| compound | space group | theory | result |
|---|---|---|---|
| Y3NiSn5 | P-62m | DFT-r2SCAN | interband ε2 (3 eV) 15; interband ε2 (5 eV) 6.6 |
| TlPmCdCl6 | P-31c | r2SCAN+rVV10 | electron density of states mass 0.86 m_e; effective density of conduction states at 300 K 2e+19 per cm³; distance to the next conduction band 0.07 eV; hole mass 1.4 m_e; hole density of states mass 2.1 m_e; effective density of valence states at 300 K 7.6e+19 per cm³ |
| PbCu2TeO6 | P1 | DFT-r2SCAN | mean electron mass 2.20 electron masses |
| CsLuCoSe3 | Cmcm | r2SCAN+rVV10 | electrons per atom (filled shells, Cs 5p) 6.0; band centre from the valence band top (filled shells, Cs 5p) -8.32 eV; electrons per atom (filled shells, Lu 5d) 2.0; electrons per atom (filled shells, Lu 4f) 14; band centre from the valence band top (filled shells, Lu 4f) -4.46 eV; electrons per atom (filled shells, Co 3d) 7.5 |
| Ba4Pt2Ga3 | C2/m | DFT-r2SCAN | mean Bader basin volume (Ba) 34.3 Å³; mean Bader basin volume (Pt) 28.9 Å³; mean Bader basin volume (Ga) 25.3 Å³ |
| CaScF5 | Immm | r2SCAN shifted to the HSE06 gap | refractive index at long wavelengths 1.41; electronic permittivity 2.00; refractive index at 589 nm 1.42; birefringence at long wavelengths 0.028; birefringence at 589 nm 0.029; Abbe number 87 |
| Zn2BeWN4 | Pmn21 | r2SCAN shifted to the HSE06 gap | onset of direct absorption at 1 per μm 4.13 eV; calculated onset above band gap 0.18 eV; onset of direct absorption at 10 per μm 4.24 eV; direct absorption at 589 nm 0.00 per μm; efficiency of an ideal solar cell 0.5 μm thick by direct absorption 0.0 % |
| TlTiSbO6 | P312 | DFT-r2SCAN | electrons per atom (filled shells, Tl 6s) 0.8; band centre from the valence band top (filled shells, Tl 6s) -5.19 eV; electrons per atom (filled shells, Tl 6p) 0.7; band centre from the valence band top (filled shells, Tl 6p) -3.10 eV; electrons per atom (filled shells, Ti 3d) 1.9; band centre from the valence band top (filled shells, Ti 3d) -2.80 eV |
| ZrIrCu2 | I4/mmm | DFT-r2SCAN | shear modulus 60.9 GPa; Young's modulus 165 GPa; Poisson ratio 0.35; density 11.7 g/cm³; hydrostatic bulk modulus 183 GPa; universal anisotropy index 1.0 |
| BaRhAl2 | Cmcm | DFT-r2SCAN | reflectance (450 nm) 39 %; reflectance (550 nm) 45 %; reflectance (633 nm) 53 %; reflectance (650 nm) 55 % |
| Sc4IrCu3 | R-3m | DFT-r2SCAN | mean interband ε2 from 800 to 2500 nm 26 |
| AgTcH2F8 | P-1 | r2SCAN+rVV10 | hole mass (along c) 1.8 m_e; hole mass (at 13° from [110]) 9.8 m_e; hole mass (at 10° from [1−10]) 20 m_e |